First-principles data

* bare NiAl(110), ordered monolayer of the thiol C4H10S (R-SH → RS* + ½ H2, R = butyl), 4.33 molecules per nm², 1 per cell: rev-vdW-DF2 tail gauche bond count 0 per cell, mean number of surface anchoring bonds 2 per molecule, adsorbate sulfur to surface nickel bond length 2.27 Å, adsorbate sulfur to surface aluminum bond length 2.35 Å
* bare Rh(111), ordered monolayer of the phosphonic acid C11H25O3P (R-PO(OH)2 → RPO3H* + ½ H2, R = undecyl), 3.22 molecules per nm², 1 per cell: rev-vdW-DF2 tail gauche bond count 0 per cell, mean number of surface anchoring bonds 2 per molecule, mean O_ads–Rh_surf bond length 2.12 Å
* bare tetragonal SrTiO3(001), TiO2-ended, ordered monolayer of the phosphonic acid C18H39O3P (R-PO(OH)2 → RPO3H* + H*, R = octadecyl, H* on a surface anion), 4.95 molecules per nm², 3 per cell: rev-vdW-DF2 tail gauche bond count 0 per cell, mean number of surface anchoring bonds 1.33 per molecule, mean O_ads–Ti_surf bond length 2.00 Å
* unpassivated (10-10) face of wurtzite ZnO, ordered monolayer of the phosphonic acid C12H24F3O3P (R-PO(OH)2 → RPO3H* + H*, R = 12,12,12-trifluorododecyl, H* on a surface anion), 2.98 molecules per nm², 1 per cell: rev-vdW-DF2 tail gauche bond count 0 per cell, mean number of surface anchoring bonds 2 per molecule, mean O_ads–Zn_surf bond length 1.95 Å
* bare RuAl(110), ordered monolayer of the thiol C12H26S (R-SH → RS* + ½ H2, R = dodecyl), 3.19 molecules per nm², 2 per cell: rev-vdW-DF2 (remark: r2SCAN+rVV10's magnetism here may be an artefact) tail gauche bond count 0 per cell, mean number of surface anchoring bonds 2.5 per molecule, mean S_ads–Ru_surf bond length 2.33 Å, adsorbate sulfur to surface aluminum bond length 2.69 Å
* clean TiC(100) surface, ordered monolayer of the thiol C12H26S (R-SH → RS* + ½ H2, R = dodecyl), 3.57 molecules per nm², 1 per cell: rev-vdW-DF2 tail gauche bond count 0 per cell, mean number of surface anchoring bonds 3 per molecule, adsorbate sulfur to surface carbon bond length 1.81 Å, mean S_ads–Ti_surf bond length 2.53 Å
* pristine Au(111), ordered monolayer of the sulfonic acid C12H26O3S (R-SO3H → RSO3* + ½ H2, R = dodecyl), 3.43 molecules per nm², 1 per cell: rev-vdW-DF2 (remark: without the herringbone reconstruction) tail gauche bond count 0 per cell, mean number of surface anchoring bonds 2 per molecule, mean O_ads–Au_surf bond length 2.27 Å
* pristine Ti(0001), ordered monolayer of the phosphonic acid C10H6F17O3P (R-PO(OH)2 → RPO3H* + ½ H2, R = 1H,1H,2H,2H-perfluorodecyl), 2.69 molecules per nm², 1 per cell: rev-vdW-DF2 (remark: r2SCAN+rVV10's magnetism here may be an artefact; a packing that reacted further is lower, so the layer may not last; without spin, though the layer may be magnetic) tail gauche bond count 0 per cell, mean number of surface anchoring bonds 6 per molecule, mean O_ads–Ti_surf bond length 2.25 Å
* clean Ta-terminated θ-TaN(0001), ordered monolayer of the amine C4H11N (R-NH2 → RNH2*, R = butyl), 5.38 molecules per nm², 2 per cell: rev-vdW-DF2 tail gauche bond count 0 per cell, mean number of surface anchoring bonds 1 per molecule, mean N_ads–Ta_surf bond length 2.36 Å
* OH-saturated 4H-SiC(0001), each outermost Si carrying one OH, ordered monolayer of the aminosilane C14H16F17NSi (O-H* + R-SiMe2(NMe2) → O-SiMe2R* + HNMe2, R = 1H,1H,2H,2H-perfluorodecyl), 2.44 molecules per nm², 1 per cell: rev-vdW-DF2 (remark: on the hexagonally stacked one of this polytype's two terraces) tail gauche bond count 0 per cell, mean number of surface anchoring bonds 1 per molecule, adsorbate silicon to surface oxygen bond length 1.68 Å